## wolfram [No. 229], antimony on the tungsten sublattice at the γus configuration for (110) slip by 1/2[1-11]
PBEsol on r2SCAN geometries results
remark: not checked against measurements
ΔE_seg (site adjacent to the fault plane, nearest position, negative = segregation favored): -1.099 eV

## gaseous SiMe3(vinyl)
PBE0-D3(BJ) results
shortest centre–ligand Si–C bond length: 1.869 Å
max. Si-C bond length (central atom to ligand): 1.875 Å
partial charge on the central Si from IAO population analysis: 1.18 e
q(Si) of the central atom from Bader analysis: 2.85 e

## 3-hexyne adsorbed on bare θ-TaN(0001), ending in Ta, non-dissociative adsorption, θ = 1.12 nm⁻²
r2SCAN+rVV10 results
remark: the surface is metastable, as it has a lower form
shortest bond from adsorbate C to surface Ta: 2.25 Å
shortest bond from adsorbate H to surface Ta: 2.25 Å
largest adsorption-induced change in C-C bond length: 0.227 Å
largest Δd(C-H) on adsorption: 0.039 Å

## the gas-phase ligand exchange SiH2Cl2 + AlI3 → SiHCl2I + AlHI2
ωB97X-D3(BJ) results
entropy change of the reaction at 298 K and 1 bar: 16.1 J/(mol K)
change in zero-point energy on reaction: -3.9 kJ mol⁻¹

## the reaction cyclo[CH2CH2CHCHCH2CHCHCH]* + O* → cyclo[CCH2CH2CHCHCH2CHCH]* + OH* on Rh(211)
RPBE//rev-vdW-DF2 results
barrier height from the separately adsorbed reactants: 1.39 eV

## gaseous SnCl2Br2⁺, doublet, cation of: dibromodichlorotin
ωB97X-D3(BJ) results
q_Hirshfeld(Sn): 0.63 e
Hirshfeld net atomic charge on each chlorine: -0.01 e
Hirshfeld net atomic charge on each bromine: 0.19 e
Hirshfeld atomic spin population of tin: 0.01
integrated spin density on each Cl atom (Hirshfeld partitioning): 0.00
integrated spin density on each Br atom (Hirshfeld partitioning): 0.50

## EtOH adsorbed on bare α-quartz SiO2(0001), closed by siloxane bridges, coverage 0.70 per nm², intact
ωB97M-V//r2SCAN+rVV10 results
remark: not checked against measurements
electronic adsorption energy ΔE_ads, exothermic negative: -0.31 eV

## gas-phase dissociative electron attachment e⁻ + Sn(NEtMe) → Sn⁻ + NEtMe
CCSD(T)//ωB97X-D3(BJ) results
remark: not checked against measurements
thermochemical onset at 0 K: 1.32 eV

## interstitial H in amorphous In-Ga-Zn oxide (In:Ga:Zn = 2:1:3), Fermi level at the conduction band minimum, against ½H2
HISS results
remark: a learned potential made the glass; the activation energy is too high, to judge by measurements
standard deviation across samples of the minimum formation energy plus long-range diffusion barrier, charge +1: 0.14 eV

## the reaction NH3* → NH2* + H* on Ir(111) precovered with 5.8 NH per nm², 1.03 nm² cell
r2SCAN+rVV10//rev-vdW-DF2 results
remark: not checked against measurements
ΔEr (each adsorbed species calculated separately): 0.26 eV

## InGaZnO4 (amorphous, quench rate = 270 K/ps), O atom (bonded to 3 In and 1 Zn; 2.56 Å from the defect) at an O vacancy (charge 0; the missing O was bonded to 1 In, 1 Ga and 2 Zn; nearest metals Zn at 1.7 Å, Zn at 1.7 Å, Ga at 1.7 Å, In at 2.4 Å and In at 3.4 Å)
DFT-r2SCAN results
remark: not checked against measurements; a learned potential made the glass; includes a lasting rearrangement of the glass; with the core hole its sign may differ
initial-state contribution to the O 1s binding energy shift from the average over O atoms in the defect-free film: 0.03 eV
O 1s binding energy shift without final-state effects, relative to the same atom in the absence of the defect: -0.19 eV

## non-crystalline HfO2 with 6.7 surface OH groups per square nanometer, reaction O-H* + Ru(EtCp)(dmpd) → O-Ru(EtCp)* + Hdmpd (Ru(EtCp)(dmpd) = (2,4-dimethylpentadienyl)(ethylcyclopentadienyl)ruthenium), 1.19 nm² of surface per supercell
HSE06-D3(BJ)//r2SCAN+rVV10 results
remark: not checked against measurements; one patch of a glass that a learned potential made
adsorbed-product state energy with respect to the isolated reactants: -0.68 eV
reaction energy including product desorption, relative to the separated reactants: 0.31 eV
desorption energy of the gaseous by-product: 0.99 eV

## elementary step *CH3Cl → *CH3 + *Cl on the Ni/Si-terminated (010) facet of NiSi in the cell setting with b < a < c
rev-vdW-DF2 results
remark: not checked against measurements
ΔEr (each adsorbed species calculated separately): -2.03 eV

## a free-standing (110) film of 6 cation layers cut from tetragonal (P42/nmc) Hf0.5Zr0.5O2, indexed on a 3.6 × 3.6 × 5.2 Å cell, Hf and Zr in alternate planes, at -1.5% biaxial strain, bare
r2SCAN+rVV10 results
remark: not checked against measurements; it may have no barrier to the lower form; only metastable
surface formation energy (mean of both faces, relative to the equally strained crystal): 2.10 J/m2
E_rel (ref. bulk m-phase, P21/c, at zero strain): 671.7 meV per cation
E − E_min (E_min: lowest energy found for this film): 118 meV per cation
size of the vacuum-level shift from one face to the other: 0.01 eV

## step in which adsorbed CH3N(C)CH2CHCH2 and adsorbed O react to give adsorbed CH3N(C)CH2CCH2 and adsorbed OH on Ni(111)
harmonic transition-state theory on optB88-vdW//rev-vdW-DF2 results
remark: the same calculation in rev-vdW-DF2 missed its lab check on barriers
log10 of the forward rate constant in site⁻¹ s⁻¹ at 200 °C and unit coverages: -0.3
log10 of the forward rate constant in site⁻¹ s⁻¹ at 300 °C and unit coverages: 2.1
log10 of the forward rate constant in site⁻¹ s⁻¹ at 400 °C and unit coverages: 3.8
log10 kb (s⁻¹ per site, unit coverages) at 300 °C: 4.5

## intermediate in the aqueous cleavage of the Ge-H bond of Ge(SiH3)3-H (a cluster model of SiGe) by F⁻, 3 further explicit waters, etchant at 1 mol/L, direct path with no adduct; at this point: with the bond broken and a new group on the center
B3LYP-D4/C-PCM results
distance between the central Ge and the leaving H: 4.085 Å

## HfSi2 [Cmcm], C on Si's site, the 4c Si site whose nearest neighbor is Si at 2.58 Å
r2SCAN + defect scattering theory results
remark: not checked against measurements
direction-averaged residual resistivity per atomic percent in the dilute limit: 34.1 μΩ cm per at.%
residual resistivity increase per at.% of defects along [100], dilute limit: 17.7 μΩ cm per at.%
specific residual resistivity along the b axis (dilute limit): 73.4 μΩ cm per at.%
residual resistivity increase per at.% of defects along [001], dilute limit: 11.1 μΩ cm per at.%

## layered hexagonal AlN co-doped with 12.5 cat% Mg and 4.17 cat% Mo, held flat, no applied stress, one SQS realization with cell contents Al40Mg6Mo2N48
HSE06 on r2SCAN+rVV10 geometries results
remark: not checked against measurements
total energy difference with respect to the wurtzite phase: 130.4 meV per formula unit

## amorphous sp²-bonded BN, one He atom, at one cell's bottleneck, in a ring of 6 B and 6 N atoms, centred 1.81 Å from the nearest atom of the undisturbed glass, closest contact He to N 2.02 Å
transition-state theory on r2SCAN+rVV10 results
remark: not checked against measurements; the glass is a bond-switching model; uncertain by an order of magnitude or more; a real film may be far more permeable
log10 permeability coefficient (mol m⁻¹ s⁻¹ Pa⁻¹) for that cell at 25 °C, dilute gas: -41.8
log10 permeability coefficient (mol m⁻¹ s⁻¹ Pa⁻¹) for that cell at 200 °C, dilute gas: -31.4
log10 permeability coefficient (mol m⁻¹ s⁻¹ Pa⁻¹) for that cell at 400 °C, dilute gas: -26.1

## atomic nitrogen adsorbate on unpassivated RuAl(110), θ = 1.00 nm⁻²
r2SCAN+rVV10 results
shortest bond from adsorbate N to surface Al: 2.02 Å
shortest bond from adsorbate N to surface Ru: 1.84 Å

## C adlayer on the Si-terminated Mo5Si3(110) surface, slab area 1.01 × 10⁻¹⁴ cm² per cell
rev-vdW-DF2 results
remark: not checked against measurements
mean reaction energy per adsorbate for forming the adlayer from CH4(g) and H2(g), at 1.0 nm⁻²: 2.12 eV

## dissociation of an isolated CoI(CO) molecule into Co(CO) and I⁻ upon capture of a free electron
CCSD(T)//ωB97X-D3(BJ) results
remark: not checked against measurements
thermochemical onset at 0 K: 0.47 eV

## gaseous tetraisopropoxozirconium (Zr(OiPr)4), C atom (bonded to 3 H and C; one of 8 alike), free molecule
PBEsol ΔSCF on r2SCAN+rVV10 geometries results
remark: its lab check passed, but lacked some of these elements
C 1s photoelectron peak position on a vacuum-referenced binding-energy scale calibrated with one experimental line: 290.18 eV
C 1s XPS peak shift in binding energy, referenced to C with 4 bonded H neighbours in CH4 vapour: -0.66 eV

## the gas-phase dissociation CHF2CF2CH2F⁺ → CH2FCF2 + CHF2⁺, parent molecule: 1,1,2,2,3-pentafluoropropane
ωB97M-V//ωB97X-D3(BJ) results
remark: not checked against measurements
dissociation energy at 0 K: 1.36 eV

## the gas-phase reaction NbCl3 → NbCl2 + Cl
CCSD(T)//PBE0-D3(BJ) results
remark: not checked against measurements
reaction enthalpy at 298 K: 408.9 kJ mol⁻¹

## In2O3 (amorphous), O atom (neighbours In at 2.04 Å (which has 5 O), In at 2.07 Å (5 O), In at 2.16 Å (5 O); 2.89 Å from the defect) at an O vacancy (charge 0; the missing O was bonded to 4 In; nearest metals In at 1.6 Å, In at 2.1 Å, In at 2.1 Å and In at 2.7 Å), 1 eV broadening applied, energy calibrant: measured ZnO peak
r2SCAN with a full core hole results
remark: not checked against measurements; a learned potential made the glass; it may ionize in a larger cell
oxygen K-edge photoabsorption cross section at peak 1 of 3: 1.02 Mb
oxygen K-edge photoabsorption cross section at peak 2 of 3: 0.67 Mb
σ_abs at the 3rd of 3 O K-edge peaks: 0.40 Mb

## gaseous Fe(allyl)2⁻, quartet, anion of: bis(allyl)iron
ωB97X-D3(BJ) results
remark: a ground state's spin is unsure
shortest centre–ligand Fe–C bond distance: 2.014 Å
max. central atom-ligand distance d(Fe-C): 2.207 Å
allyl-Fe-allyl angle: 168 degrees

## one Br atom on free-standing pristine monolayer h-BN
rev-vdW-DF2 on r2SCAN+rVV10 geometries results
remark: r2SCAN+rVV10 missed the one such barrier measured; bonds of the sheet break open; partly strain, at r2SCAN+rVV10's lattice constant
energy at the permeation saddle point (free-atom limit taken as zero): 9.44 eV
energy relative to ½ Br2 (at the transition state for passing through): 10.67 eV

## aluminium nitride [No. 186], Frank-Shockley partial with b = 1/6⟨20-23⟩, 1/6⟨2-203⟩ partial dislocation, line along ⟨11-20⟩, fault in the (0001) plane, core configuration of lowest energy found, periodic dipoles with 16 Å between cores
DFT-r2SCAN results
remark: the same calculation in HSE06 missed its lab check
highest occupied electronic state of the two cores, referenced to the bulk valence band edge (bulk Eg = 4.91 eV): 2.06 eV
lowest unoccupied state above the bulk valence band maximum, over both dislocation cores, for a bulk band gap of 4.91 eV: 3.12 eV

## O vacancy in amorphous Ga–Zn–O with a cation ratio Ga:Zn of 1:1, site-averaged
HISS results
remark: a learned potential made the glass; not checked against measurements; in r2SCAN it would probably ionise first at most sites; a larger cell would probably lower r2SCAN's barrier at some sites
lowest single-hop barrier, charge 0, vacancy moving: 2.02 eV

## bare Mo(110), reaction GaMe3 → GaMe2* + Me* (GaMe3 = trimethylgallium) at a full inhibitor layer of butanethiol (bound by BuSH → C4H9S* + ½ H2; 5.9 per nm²), 1.54 nm² cell, gas at 10 Pa
transition-state theory on r2SCAN+rVV10 results
remark: not checked against measurements; a higher saddle may lie on the way; from a constrained structure, not a true saddle; the inhibitors move aside, over an unknown barrier; the top may be a constrained point on the way into the layer; with estimated vibrations
log10 A (s⁻¹), reaction from the adsorbed state, 250 °C: 10.9
log10 k_fwd (k_fwd in s⁻¹, adsorbed reactant) at 250 °C: -10.8

## product complex of the gas-phase protolysis Ru(C2H5)Cp(CO)2 + HCl → Ru(C2H5)Cl(CO)2 + CpH, S = 0
ωB97M-V//ωB97X-D3(BJ) results
remark: not checked against measurements
enthalpy relative to the separated reactants at 298 K: 19.0 kJ mol⁻¹